Simulation summary

Crystal & Case & Functional & Remark & Result \\
\hline
MgZnO2 (Pmc21) with Mo on 3.12% of the Mg sites (6.6×10²⁰ cm⁻³) & ordered alloy, periodic array of neutral dopants, at the undoped r2SCAN lattice, site symmetry 1, no spin-orbit coupling & TASK on r2SCAN geometries & not checked against measurements; another form is close in energy, and other methods may prefer it; dopant states pin the Fermi level, so the carrier count is an estimate & computed mean energy of the second-lowest majority-spin impurity band in the gap (above the valence band edge) 2.49 eV; computed bottom of the second-lowest majority-spin impurity band in the gap (above the valence band edge) 2.49 eV; computed top of the second-lowest majority-spin impurity band in the gap (above the valence band edge) 2.49 eV; filling of the second-lowest majority-spin impurity band in the gap 100 %; share on Mo of the second-lowest majority-spin impurity band in the gap 77 %; share on Mo's neighbors of the second-lowest majority-spin impurity band in the gap 16 % \\
O-doped AlSb (F-43m, 5.4×10²⁰ cm⁻³, 3.12% of Sb sites substituted) & periodic charge-neutral dopants, lattice of the undoped crystal from vdW-corrected r2SCAN (rVV10), site point group 3m, no spin-orbit coupling & TASK on r2SCAN geometries & not checked against measurements & computed mean energy of the second-lowest majority-spin impurity band in the gap (above the valence band edge) 1.93 eV; computed bottom of the second-lowest majority-spin impurity band in the gap (above the valence band edge) 1.72 eV; computed top of the second-lowest majority-spin impurity band in the gap (above the valence band edge) 2.09 eV; filling of the second-lowest majority-spin impurity band in the gap 0.0 %; share on O of the second-lowest majority-spin impurity band in the gap 5 %; share on O's neighbors of the second-lowest majority-spin impurity band in the gap 27 % \\